Computed values

[transition-state theory on PBEsol with r²SCAN+rVV10's prefactor] isolated Co adatom on Cu(100) whose top layer contains Pt at a fraction of 1/4 (remark: not checked against measurements; the added element's arrangement is assumed): hopping rate per path in the easiest direction at 25 °C = 0.11 s⁻¹, hopping rate per path in the easiest direction at 100 °C = 60 s⁻¹, hopping rate per path in the easiest direction at 250 °C = 74000 s⁻¹, hopping rate per path in the easiest direction at 400 °C = 3.9e+06 s⁻¹
[transition-state theory on RPBE with r²SCAN+rVV10's prefactor] individual Rh atom on the (111) surface of Pt (remark: the same calculation in r2SCAN+rVV10 missed its lab check on barriers): hopping rate per path in the easiest direction at 25 °C = 2.5e+08 s⁻¹, hopping rate per path in the easiest direction at 100 °C = 1.5e+09 s⁻¹, hopping rate per path in the easiest direction at 250 °C = 1.1e+10 s⁻¹, hopping rate per path in the easiest direction at 400 °C = 3.5e+10 s⁻¹
[transition-state theory on r²SCAN+rVV10 with PBEsol's prefactor] individual N atom on the (10-10) surface of Ru (remark: this method missed its lab check on barriers; the slab's magnetism may be an artefact): hopping rate per path in the easiest direction at 25 °C = 84 s⁻¹, hopping rate per path in the easiest direction at 100 °C = 14000 s⁻¹, hopping rate per path in the easiest direction at 250 °C = 4.9e+06 s⁻¹, hopping rate per path in the easiest direction at 400 °C = 1.3e+08 s⁻¹